Computed values

| Formula | System | Functional | Remark | ⁶⁷Zn quadrupole coupling constant (C_Q) [MHz] | EFG tensor asymmetry |
|---|---|---|---|---|---|
| InGaZnO$_4$ (amorphous, low density, 5.53 g/cm³) | Zn atom (bonded to 4 O; 2.77 Å from the defect) at an O vacancy (charge +2; the missing O was bonded to 2 In and 1 Zn; nearest metals Zn at 2.8 Å, In at 2.9 Å, Zn at 3.2 Å, In at 3.3 Å and Ga at 3.6 Å) | DFT (r2SCAN) | such values missed their lab check; a learned potential made the glass | 29.7 | 0.05 |
| amorphous In-Ga-Zn oxide (In:Ga:Zn = 1:3:6) | Zn atom (bonded to 4 O at 1.92 to 1.99 Å), defect-free, quenched sample 1 | DFT (r2SCAN) | such values missed their lab check; a learned potential made the glass | 25.2 | 0.12 |